Calculated properties

Task: estimate the RPBE result for a single Na atom adsorbed on Pt(100) (remark: the same calculation in r2SCAN+rVV10 missed its lab check on barriers).
Answer: adatom migration barrier for hopping in the most favourable direction 0.166 eV

Q: What does ωB97M-V/SMD//B3LYP-D4 with 12 explicit outer waters give for the dication [Ce(C4H5O6)(H2O)6]²⁺ in water (square antiprismatic, doublet, ligand bound by 1 alcohol OH and 1 carboxyl O, protonated at alcohol O, carboxyl O and coordinated alcohol O; ligand, in any protonation state: L-tartrate)?
A: The total IAO charge on the outer water molecules is 0.51 e.

Q: What does HSE06//r2SCAN+rVV10 give for La2O3(0001) (hexagonal), starting from the bare surface, with 0.8 O per square nanometre exchanged for 2 Br apiece (1.20 nm² cell)?
A: The highest occupied energy level in the top half of the slab with respect to vacuum is -7.07 eV and the E_CBM − E_vac for the slab's top half is -1.87 eV.

Task: estimate the DD-PBE0 on HSE06 geometries result for a Li-for-Ga substitution complexed with a S-for-O substitution in beta-gallium sesquioxide in C2/m, monoclinic (charge -1, spin 1/2, on the Ga site with 4 O at a mean 1.84 Å and the O site with 3 Ga at a mean 1.91 Å, about Cs symmetry, nucleus: Ga with 5 O at 1.94 to 2.13 Å and 1 S at 2.30 Å, 2.3 Å from the atom with the most spin, mean of 2 alike) (remark: this charge is never the stable one; the isotropic part lacks core polarization).
Answer: ⁶⁹Ga isotropic hyperfine coupling -71.1 MHz and axial hyperfine coupling constant b of ⁶⁹Ga (with A∥ = a + 2b) -1.29 MHz

Q: What does HSE06-D3(BJ) on r2SCAN+rVV10 geometries give for a bilayer of WSSe (Se-W-S from the bottom) on WSSe (S-W-Se from the bottom) sliding from AbA BcB to AbA CaC stacking (under a vertical pressure of 2 GPa, sites lettered from the bottom, anions in capitals) (remark: not checked against measurements)?
A: The change in the potential step ΔV = V(vacuum above) − V(vacuum below) is 111.3 mV and the 2D ferroelectric polarization (half the magnitude of the out-of-plane dipole change per area on switching) is 0.493 pC/m.

Q: What does HSE06 hybrid DFT give for N on O's site next to N on O's site in MgO in Fm-3m (charge +3, spin 1/2, about C2v symmetry, nucleus: O with 6 Mg at 1.91 to 2.18 Å, 3.03 Å from the atom with the most spin, mean of 2 alike)?
A: The principal component of A(¹⁷O) with the smallest absolute value is -0.30 MHz, the intermediate-magnitude principal value of the ¹⁷O hyperfine tensor is -0.45 MHz, the ¹⁷O A-tensor eigenvalue of largest magnitude is -3.66 MHz and the core spin-polarisation contribution to A_iso(¹⁷O) is 0.67 MHz.

Task: estimate the r2SCAN meta-GGA result for K hopping between interstitial positions in zinc-blende gallium monoarsenide in F-43m, cubic (path: the lowest for long-range travel, charge +1) (remark: it may have changed its form; this method missed its lab check).
Answer: E_m at +2% biaxial (001) in-plane strain, most favourable orientation 1.217 eV

Q: What does optB88-vdW on rev-vdW-DF2 geometries give for an ordered monolayer of the thiol C8H18S (R-SH → RS* + H*, R = octyl, H* on a surface anion) on bare (1-102) surface of α-Al2O3 (4.11 molecules per nm², 1 per cell) (remark: not checked against measurements)?
A: The per-molecule reaction energy ΔE_r (from the uncoated surface and gaseous reactant, ΔE_r < 0 favorable) is -2.38 eV.

Q: What does one-shot HSE06 on r2SCAN+rVV10 orbitals and geometries give for a polar o-phase (Pca21) Hf0.5Zr0.5O2 (011) film with 8 layers of metal ions and vacuum on both sides (polar axis c, Hf and Zr in alternate planes, with 1 × (3 O replaced by 2 N) on each face per 37 Å² cell) (remark: not checked against measurements; the bare film is only metastable)?
A: The change in ionization potential relative to the bare film (from the bulk VBM, averaged over both surfaces) is 0.46 eV.

Q: What does HSE06 on r2SCAN geometries give for a Zn atom (neighbours O at 1.91, 2.00 and 2.02 Å; nearest metal Ga at 2.70 Å; 3.17 Å from the defect) at an O vacancy holding one H (charge 0; as H on metal; the missing O was bonded to 2 Ga and 1 Zn; nearest metals Ga at 1.8 Å, Zn at 2.0 Å, Ga at 2.4 Å, Ga at 2.6 Å and Zn at 3.2 Å) in a-GaZnO (Ga:Zn = 2:1) (remark: not checked against measurements; a learned potential made the glass; it may ionize in a larger cell; the isotropic part lacks core polarization; this form is never the stable one in HSE06)?
A: The Fermi contact term a_iso for ⁶⁷Zn is 161 MHz, the principal value of A(⁶⁷Zn) with the smallest magnitude is 150 MHz, the intermediate-magnitude principal value of the ⁶⁷Zn hyperfine tensor is 154 MHz and the ⁶⁷Zn hyperfine coupling A_zz (largest-magnitude principal value) is 179 MHz.

Task: estimate the ωB97M-V/SMD//B3LYP-D4 result for the second intermediate in the aqueous cleavage of the Si-O bond of Si(OH)3-OAs(OH)2 (a cluster model of arsenic-doped oxide) by HF with H3PO4 (3 further explicit waters, etchant at 1 mol/L, its parts already together, associative path; at this point: adduct).
Answer: WBI of the Si–O bond to the leaving group 0.42, IAO partial charge of the central Si 1.92 e, IAO charge q(O) of the leaving atom -0.78 e and Wiberg bond index of the newly formed Si–F bond 0.51

Task: estimate the PBEsol on rescaled r2SCAN geometries result for decohesion between adjacent (100) planes in aluminum monophosphide (AlP) in F-43m, cubic (cut between atomic planes 1.37 Å apart, with Al outermost on one side and P on the other) (remark: not checked against measurements; may be of another magnetic state).
Answer: σ_max of the rigid traction–separation curve (estimated at the r²SCAN peak position) 31.8 GPa

Q: What does PBE0-D3(BJ)//ωB97X-D3(BJ) give for the gas-phase dissociative ionization e⁻ + CoCp(SMe2) → CoCp + Me2S⁺ + 2 e⁻ (remark: not checked against measurements)?
A: The thermochemical threshold E_th(0 K) is 9.90 eV.

Q: What does r2SCAN+rVV10 give for a single Fe adatom at a close-packed step of V(110) (remark: this method missed its lab check on metal adatoms; the adatom is metastable, as it's lower once it enters or rearranges the surface; functionals disagree on its spin)?
A: The adatom binding energy at the foot of the step, relative to the free atom (negative if bound) is -4.603 eV.

Q: What does r2SCAN ΔSCF give for a substitutional In impurity complexed with a substitutional S impurity in germanium-I (at the measured lattice, charge +1, atom: S with 3 Ge at 2.46 to 2.47 Å and 1 In at 2.68 Å, part of the defect) (remark: such values missed their lab check, which had only other elements; one k-point can split like atoms by about 0.3 eV)?
A: The initial-state S 2p binding-energy shift with respect to the S_Ge defect with charge 0 is 0.85 eV.

Q: What does RPBE//r2SCAN+rVV10 give for the etch step *Ga + *NH2 + HCl(g) → *Ga-Cl + NH3(g) (HCl turning NH2 into NH3; once the site has reacted with 1 HCl) on GaN(10-10) with all top-layer Ga and N atoms singly terminated by NH2 and H, respectively (0.99 nm² cell) (remark: not checked against measurements; includes the relief of any strain from the step before; other bonds change too)?
A: The energy of the separated products relative to the separated reactants is -0.59 eV.

Q: What does HSE06 hybrid DFT give for an Al-for-Si substitution complexed with a Mg-for-Si substitution in 4H-carborundum in P63mc, hexagonal (4H polytype, charge 0, spin 3/2, on the hexagonal site of Si and the quasi-cubic site of Si, about Cs symmetry, nucleus: Si with 4 C at 1.85 to 1.89 Å, 3.84 Å from the atom with the most spin, mean of 4 alike) (remark: the isotropic part lacks core polarization)?
A: The isotropic part of the ²⁹Si hyperfine tensor is 9.53 MHz and the A_dip(²⁹Si) (A∥ = A_iso + 2A_dip) is -0.40 MHz.

Task: estimate the HSE06 hybrid DFT result for a Zn-for-Bi substitution in BiSbTe3 in P2/m, monoclinic (an ordered alloy).
Answer: nearest-neighbour Zn–Te distance, charge state -1 2.62 Å and off-center displacement of Zn (charge state -1) 1.03 Å

Q: What does TASK give for F on N's site with added H near the interface of Si3N4 on the polar faces of GaN (1.2 Å into the GaN from interface 1, the Ga face, (0001), of GaN against Si3N4) (remark: one site in one model; shallow levels aren't counted; its depth differs with its charge)?
A: The energetically favoured charge state with E_F at the top of the GaN valence band is 3 e and the q(E_F = E_CBM), GaN is 1 e.

Q: What does HSE06 hybrid DFT give for a Si-for-Zr substitution complexed with a Ta-for-Zr substitution in monoclinic zirconium(IV) oxide in P21/c, monoclinic (charge 0, spin 1/2, about C1 symmetry, nucleus: Ta with 7 O at 1.95 to 2.27 Å, part of the defect, 3.74 Å from the atom with the most spin) (remark: transition-metal guests' couplings missed their lab check; this charge is never the stable one; the PAW potential made test molecules' isotropic parts too large; the isotropic part lacks core polarization; in a test radical the isotropic part was over 25% off the all-electron value)?
A: The A_iso(¹⁸¹Ta) is -8.56 MHz.

Task: estimate the r2SCAN-D4//ωB97X-D3(BJ) result for the reaction of IrCl3 with SiHCl3 to form Ir(SiCl3)Cl2 and HCl in the gas phase (remark: not checked against measurements; strong spin-orbit coupling is left out).
Answer: activation enthalpy at 298 K relative to the separated reactants on the triplet surface -64.7 kJ/mol

Q: What does LAK on r2SCAN geometries give for an In atom (neighbours O at 2.11, 2.18, 2.21, 2.22, 2.28 and 2.39 Å; nearest metal Zn at 3.06 Å; 5.0 Å from the defect) at an O vacancy (charge +1; the missing O was bonded to 2 In, 1 Ga and 1 Zn; nearest metals Ga at 2.2 Å, Zn at 2.2 Å, In at 2.4 Å, In at 2.7 Å and In at 3.2 Å) in amorphous In-Ga-Zn-O (In:Ga:Zn = 2:1:1) (remark: a learned potential made the glass; this form is never the stable one in HSE06)?
A: The integrated s spin density within the atom's PAW sphere is 0.002 electrons, the atomic p spin population (PAW sphere) is 0.001 electrons and the d-projected spin population within the atomic PAW sphere is 0.001 electrons.

Task: estimate the HSE06 on r2SCAN+rVV10 geometries result for Pca2₁ ZrO2 with 6.25% Ga on cation sites, compensated by vacancies on 1.56% of O sites (clamped to the polar phase's (001) plane at +2% biaxial strain, in its own lowest orientation, one quasi-random Zr30Ga2O63 cell) (remark: not checked against measurements).
Answer: calculated E_g (counting any defect levels) 5.08 eV

Task: estimate the r2SCAN with HSE06 band edges result for interstitial Pt in CuAu-ordered GaAlAs2 in P-4m2 (an ordered alloy, in the growth that favours it most, with chemical potentials relative to the elements of -1.24 eV for Pt) (remark: a lower state may be missing; not checked against measurements).
Answer: formation energy (charge +1, Fermi level at VBM) 2.51 eV, formation energy (charge 0, Fermi level at VBM) 2.78 eV, formation energy (charge -1, Fermi level at VBM) 4.83 eV, formation energy (charge -2, Fermi level at VBM) 6.56 eV and formation energy (E_F = E_g/2) 2.78 eV

Task: estimate the r2SCAN+rVV10 result for the band of the umbrella of CH3 bonded to Si (3 modes per cell) at the reacting site after the step SiMe3(NMe2) → SiMe3* + NMe2* on W(110), with half a layer of O in threefold hollows (2×1) (1.1 nm² cell) (remark: not checked against measurements; the product may have lower forms).
Answer: IR intensity per cell with the field normal to the surface 13 km/mol

Task: estimate the PBEsol ΔSCF on r2SCAN geometries result for an N atom (bonded to 1 Si at 1.86 Å and 5 Ti at 2.10 to 2.45 Å; bonded to the added Si; 0.9 Å into the electrode from the electrode's outer plane that the polarization points towards) at Si on Ti's site (in the electrode's outer plane that the polarization points towards) in a stack of TiN(111)/Hf0.5Zr0.5O2 (orthorhombic)/TiN(111) + 5.6 O/nm² (remark: atoms' shifts narrowly missed their lab check; one small model of the interface; the oxide has a head-to-head domain wall).
Answer: defect-induced shift in the N 1s binding energy of the same atom -0.15 eV, N 1s binding-energy shift excluding final-state screening, vs. the same atom with no defect -0.22 eV and N 1s chemical shift due to final-state effects, relative to the same atom in the defect-free system 0.07 eV

Q: What does binary-encounter-Bethe (BEB) theory on G0W0 levels//ωB97X-D3(BJ) give for gaseous GaMe2(NMe2) (name: (dimethylamido)dimethylgallium) (remark: not checked against measurements)?
A: The total electron impact ionisation cross-section at 10 eV is 0.332 Å², the total electron impact ionisation cross-section at 12 eV is 1.04 Å², the total electron impact ionisation cross-section at 15 eV is 2.76 Å², the total electron impact ionisation cross-section at 20 eV is 6.94 Å², the total electron impact ionisation cross-section at 30 eV is 12.8 Å² and the total electron impact ionisation cross-section at 50 eV is 17.5 Å².

Task: estimate the rev-vdW-DF2 result for the formation of AlI2* and I* from AlI3* on the Al/Ni-terminated NiAl(110) slab with PF3 preadsorbed at a surface density of 3.2 nm⁻² (0.94 nm² cell) (remark: this method missed its lab check on clean surfaces' barriers; it may split as it lands; the saddle has no imaginary mode on a rigid slab; the layer rearranges into a higher form than its reference, and a lower one may exist; an earlier saddle may be higher).
Answer: energy barrier for the surface reaction from the adsorbed initial state 0.03 eV

Q: What does r2SCAN meta-GGA give for Ag at the Σ9 (114)[1-10] symmetric tilt grain boundary in fcc Cu (0.92 solute atoms per nm²) (remark: this method missed its lab check; a lower structure may exist)?
A: The segregation energy at the most favorable segregation site, referenced to the lowest-energy bulk Cu site (negative means segregation is favorable) is -0.50 eV.

Q: What does r2SCAN+rVV10 give for a slab of Pca2_1 Hf0.5Zr0.5O2(111) in contact on both sides with the (111) surface of short-circuited iridium electrodes (6 cation planes thick, ordered alloy, fcc Ir strained to fit the film, abrupt single-domain model, polarization counted from cubic fluorite, polarized from bottom to top, with one O vacancy just under cation plane 6 from the bottom (by its place in the cubic fluorite), on a site that is threefold in the bulk, one per 45 Å², neutral cell) (remark: not checked against measurements; the vacancy moved to another sort of site, and these values are for that one)?
A: The formation energy of a vacancy with respect to O2 at 0 K, without correction is 3.44 eV, the defect-induced change in total Bader electron population of the bottom electrode's host atoms is 0.02 and the defect-to-top-electrode electron transfer (Bader, electrode atoms only) is 0.85.

Q: What does r2SCAN meta-GGA give for N on O's site next to Zr on Si's site in alpha-quartz SiO2 in P3221 (in its lowest form at each charge) (remark: the supercell may bias an open shell's anisotropy; depends on the cell's size; not checked against measurements)?
A: The minimum eigenvalue of the elastic dipole tensor P(q = +2), electron chemical potential at the VBM (positive for a defect that expands the host) is -18.0 eV, the median eigenvalue of P_ij for q = +2 and E_F = E_v (positive = lattice expansion) is 4.4 eV and the most positive principal value of the elastic dipole tensor for charge state +2, Fermi level pinned at the VBM (positive for an expansive defect) is 16.1 eV.

Q: What does r2SCAN on HSE06 geometries give for a B-for-Si substitution complexed with a Mg-for-Si substitution in beta-trisilicon tetranitride (charge 0, spin 1/2, about C1 symmetry, nucleus: B with 3 N at 1.48 to 1.50 Å, part of the defect, 2.75 Å from the atom with the most spin)?
A: The ¹¹B quadrupolar coupling constant C_Q is 3.39 MHz and the spin-up minus spin-down electron count in the atom's Voronoi cell is -0.001 electrons.